First-principles data

compound & symmetry & case & method & remark & result \\
\hline
Li2LaYSe4 & P2/m & - & DFT (r2SCAN) & - & static dielectric constant 24 \\
Ba2CaMgZn2Se6 & C2/m & - & hybrid DFT (HSE06) & - & calculated band gap 2.8 eV \\
Nb$_3$CN$_2$ & Amm2, #38 & - & DFT-PBEsol & - & density of states within about 0.4 eV of the Fermi level 0.283 states/eV per atom \\
antiperovskite Sr$_3$NSb & Pm$\bar{3}$m, #221 & -3% biaxial strain parallel to (001) & GAM & - & volume 28 Å³ per atom \\
CaYCuAg & F$\bar{4}$3m, #216 & - & hybrid DFT (HSE06) & - & calculated band gap 0.0 eV \\
ullmannite-type IrSbSe & - & - & PET-OMAD-S (machine-learned potential) & - & volume 20 Å³ per atom \\
ZrTiPd & P4/nmm, #129 & - & PBEsol+SOC & - & density of states within about 0.2 eV of the Fermi level 0.879 states/eV per atom \\
Pd$_5$Sn$_7$ & I4mm, #107 & - & SG4 & - & density of states within about 0.4 eV of the Fermi level 0.382 states/eV per atom \\
NbW$_4$TiC$_6$ & P$\bar{6}$m2, #187 & - & AM05 & - & magnetic moment 0.0 μB per atom \\
ε-Ti2N & P42/mnm & -3% biaxial strain in the (110) plane, other dimensions held & hybrid DFT (HSE06) & - & lowest optical phonon at the zone centre (negative if imaginary) 50.56 cm⁻¹ \\
Hf$_2$TiSe$_3$S$_3$ & P1, #1 & pressurized to 3 GPa & PET-OMAD-S+D3(BJ) (machine-learned potential) & - & lowest optical phonon at the zone centre (negative if imaginary) 70.95 cm⁻¹ \\
NbVAu$_2$ & P4/mmm, #123 & +1.5% biaxial strain parallel to (110) & hybrid DFT (HSE06) & without LO-TO splitting & highest zone-center phonon 204 cm⁻¹ \\
Cu$_2$SnSb & R3m, #160 & same cell size and shape as Au$_2$SnSb & DFT-PBEsol & - & density of states within about 0.2 eV of the Fermi level 0.500 states/eV per atom; mean Fermi velocity 8.335 10⁵ m/s; Drude plasma energy (mean over directions) 6.638 eV; Drude plasma energy (in the basal plane) 6.586 eV; Drude plasma energy (along c) 6.739 eV; resistivity times mean free path, ρλ (mean over directions) 10.27 10⁻¹⁶ Ω m² \\
L12 TiPt$_3$ & - & [111] axis strained uniaxially by -2% & LAK & - & calculated band gap 0.0 eV \\
AlBN2 & R3m & at 4.5 GPa & DFT-PBEsol & doubtful & lattice thermal conductivity along the c axis at 300 K 49.78 W/(m K) \\
MgBePb$_2$As$_4$ & I$\bar{4}$, #82 & - & r2SCAN+rVV10+SOC & - & formation energy -0.1 eV per atom \\